Calculated properties

MgGeP2 (110) grown on CdSiAs2 (110), lattice match 2
functional: HSE06
remark: this method missed its lab check
barrier height for holes going from MgGeP2 to CdSiAs2: -0.47 eV
barrier height for electrons going from CdSiAs2 to MgGeP2: 0.15 eV

ZnSnP2 (100) grown on Si3Ge (110) [diamond structure (100)], lattice match 2
functional: r²SCAN+rVV10
remark: not checked against measurements
barrier height for holes going from ZnSnP2 to Si3Ge: -0.65 eV
barrier height for electrons going from Si3Ge to ZnSnP2: 0.18 eV

LiCl (100) grown on HfSe3 (001)
functional: r²SCAN+rVV10 with HSE06 band edges
barrier height for holes going from LiCl to HfSe3: -2.01 eV
barrier height for electrons going from HfSe3 to LiCl: 5.05 eV

MgTe (11-20) grown on SrV2O6 (101)
functional: r²SCAN+rVV10 with HSE06 band edges
barrier height for holes going from MgTe to SrV2O6: 3.48 eV
barrier height for electrons going from SrV2O6 to MgTe: 2.38 eV